Calculated properties

La4Zn4Mg3In in Pm
functional: HISS
average DOS within approximately ±0.4 eV of the Fermi level: 0.602 states/eV per atom